Computed values

optB88-vdW//rev-vdW-DF2 run on the reaction Rh(cyclo[CH2CHCHCHCHCH])* → Rh* + cyclo[CH2CHCHCHCHCH]* on Rh(100) (remark: this method puts whole depositions too far uphill; a bond is so stretched that an adsorbate may be little more than its pieces) finished: reaction energy (each species adsorbed separately) = -0.21 eV